Simulation summary

We ran DFT (r2SCAN) on boron substituted for silicon at the (111) twin boundary in MnP-structured NiSi (replacing Si at the most compressed boundary site, coverage of one solute atom per 1.14 nm²) (remark: not checked against measurements) and found that its segregation energy from a substitutional site in bulk NiSi (negative if bound) is -0.14 eV.